First-principles data

Crystal  Space group  Case  Functional  Remark  Result
HgS2Zn  P3m1  (11-20) in-plane biaxial strain of +1%  DFT (PBEsol)  -  strain perpendicular to the (11-20) plane -1.054 %
gallium arsenide  P63/mmc  P = 1.5 GPa  r2SCAN+rVV10  doubtful: it relaxed to a cell whose proportions differ from the given one's by over 8%  DOS near E_F (about ±0.2 eV) 0.123 states/eV per atom
Hg4ZnSeTe4  R3m  -  r2SCAN+D3(BJ)  -  calculated VBM–CBM gap 0.0 eV
PZT 50/50  P4mm  -  HSE06 hybrid DFT  -  calculated VBM–CBM gap 3.5 eV
GaInO3  R-3  (0001) biaxial strain, ε_∥ = +1.6%, ε_⊥ = 0  DFT (PBEsol)  -  effective mass of electrons 0.16 m0
Co3Ru3TaW  P4mm  -  DFT (PBEsol)  -  volume 13 Å³ per atom
GeO6Si2  C222  (100) biaxial strain, ε_∥ = +2%, ε_⊥ = 0  optB88-vdW  doubtful  m_h* (harmonic average over directions) 3.073 m0
Lu3O16V4Y  C222  -  PBE+U  -  unit-cell parameter a 6.298 angstrom; length of lattice vector b 10.04 angstrom; lattice constant c 10.04 angstrom
SiGe  P3m1  -  DFT (PBEsol)  -  volume 21 Å³ per atom
PtS4Zr  P2/m  -  DFT (PBE)  -  m_h* (harmonic average over directions) 0.531 m0
Cd3Mn2Te5  R-3m  -  MACE-MPA-0 (machine-learned potential)  not the ground state  elastic modulus C44 8.70 GPa
SSe3Sn2  P-3m1  in the unit cell of Mo2SSe3  DFT (PBE)  doubtful  DOS near E_F (about ±0.4 eV) 0.586 states/eV per atom
boron nitride  -  freestanding sheet, +2.4% uniaxial strain along the shortest lattice vector  DFT-LDA  without LO-TO splitting  highest-frequency Γ mode without LO–TO splitting 1360 1/cm
Ge4Se3Te  Pm  -3% biaxial strain in the (001) plane, other dimensions held  r2SCAN+rVV10  -  strain energy 15.50 meV/atom; mean in-plane stress σ_∥ (positive = tensile) -3.484 GPa
HfN3TaTi  P-3m1  (0001) biaxial strain, ε_∥ = +1.5%, ε_⊥ = 0  CHGNet 0.3.0 (machine-learned potential)  -  strain energy 6.835 meV/atom; mean in-plane stress σ_∥ (positive = tensile) 7.058 GPa
AlGa2In2N5  I-4m2  -  r2SCAN meta-GGA  -  effective mass of electrons 0.14 m0